crystal & symmetry & system & theory & remark & result \\
\hline
initially bare Si0.5Ge0.5(100), with buckled dimers (p(2×2)), after adsorbing 1.6 HCl per nm² & - & removal of one surface atom as SiCl(g), 1.23 nm² cell & RPBE//r2SCAN+rVV10 & not checked against measurements; an upper bound; one random arrangement of the alloy & E_rem, lowest value among the sites found, any ligands sourced from the surface 4.03 eV \\
gaseous cyclo[C(C(CH2)(CH3))CHCHC(CH3)CHCH] & - & - & PBE0-D3(BJ) & - & nearest-neighbor C-H distance 1.080 Å; maximum C-H bond length 1.09 Å; shortest C-C distance 1.330 Å; longest C–C bond distance 1.50 Å \\
transition state of the gas-phase protolysis Ru(C2H5)Cp(CO)2 + HCl → Ru(C2H5)Cl(CO)2 + CpH & - & singlet path & ωB97X-V & - & r(H–C) for the bond being formed 1.84 Å; Mayer bond order of the developing hydrogen–carbon bond 0.12 \\
the gas-phase reaction IrI2 → IrI + I & - & - & ωB97M(2)//PBE0-D3(BJ) & not checked against measurements; spin-orbit coupling is treated only roughly & bond dissociation energy at 298 K (as an enthalpy) 282.5 kJ mol⁻¹ \\
reaction [Ga(C2H3N3)(H2O)5]³⁺ ⇌ [Ga(C2H3N3)(OH)(H2O)4]²⁺ + H⁺ in aqueous solution & - & ligand, in any protonation state: 1,2,4-triazole & ωB97M-V/SMD//B3LYP-D4 with 12 explicit outer waters plus a DLPNO-CCSD(T) correction found without them & the same calculation in ωB97M-V/SMD missed its lab check; the method's mean absolute error on like measurements is 1.9 log units & −log Ka at 25 °C 4.4 \\
glassy HfO2 & - & reaction Hf-O + CH3OH → Hf-OCH3 + H-O of one molecule with one Hf-O bond, at one 2.4 Å bond picked for a low transition state, with the attacked Hf bonded to 6 O, and the leaving O to 4 Hf at angles of 88°, 122° and 132° to the bond & PBE0-D3(BJ) on r2SCAN+rVV10 geometries & a learned potential made the glass; the attacked bond doesn't fully break & theoretical electronic gap of the cell at k = 0 in the transition state (TS) 6.44 eV; theoretical supercell band gap at Γ in the product state 6.32 eV \\
product complex of the gas-phase protolysis RhCp(CO)2 + HI → RhI(CO)2 + CpH & - & singlet & PBE0-D3(BJ)//ωB97X-D3(BJ) & not checked against measurements & H_rel (298 K, separated reactants as zero) -50.5 kJ mol⁻¹ \\
aqueous cleavage of the Si-N bond of SiF3-N(SiH3)2 (a cluster model of silicon nitride) by HO2⁻ (keeping its O-O bond) & - & 3 further explicit waters, etchant at 1 mol/L, associative path & ωB97M-V/SMD//B3LYP-D4 & this method missed its lab check & Gibbs energy change ΔG for forming the prereaction complex from the separated reactants at 25 °C 20.8 kJ mol⁻¹; Gibbs free energy of the first intermediate (adduct) relative to the separated reactants at 25 °C -60.7 kJ mol⁻¹; ΔG of TS2 vs. separated reactants (Si–O formation, 25 °C) -30.9 kJ mol⁻¹; ΔG(separated reactants → adduct Int2) at 25 °C -35.6 kJ mol⁻¹; TS3 Gibbs energy vs. free reactants (4 H transfers, 25 °C) 3.3 kJ mol⁻¹; G_rel of the 3rd intermediate (adduct, T = 25 °C, zero at isolated reactants) -53.3 kJ mol⁻¹ \\
a-In–Ga–Zn–O with cation ratio In:Ga:Zn = 3:2:1 & - & O atom (bonded to 2 In, 1 Ga and 1 Zn; 3.89 Å from the defect) at an O vacancy holding one H (charge +1; as H on metal; the missing O was bonded to 3 In and 1 Ga; nearest metals In at 1.9 Å, In at 2.2 Å, In at 2.6 Å, Ga at 2.7 Å and In at 3.8 Å) & DFT (r2SCAN) & such values missed their lab check; a learned potential made the glass & ¹⁷O NMR quadrupolar coupling parameter C_Q -2.73 MHz; EFG asymmetry parameter η 0.57 \\
the gas-phase ion-pair formation e⁻ + GaH(OH) → Ga(OH)⁺ + H⁻ + e⁻ & - & - & r2SCAN-D4//ωB97X-D3(BJ) & not checked against measurements & reaction threshold energy from thermochemistry at 0 K 10.02 eV \\
Pd grown pseudomorphically on Cu(110) & - & - & r2SCAN+rVV10 & this method missed its lab check on wetting & Eb(1 ML) = (E_slab + N E_atom − EML/slab)/N 4.57 eV; energy per atom to bury the first monolayer beneath the top substrate layer -0.05 eV \\
Mo3Al & Pm-3n & fluorine interstitial defect (F(i)), another low site, F next to 1 Al and 3 Mo, 1.47 Å from the nearest ideal Al site & DFT (r2SCAN) & - & net Bader charge of fluorine -0.93 e; QTAIM atomic basin volume of F 8.0 Å³ \\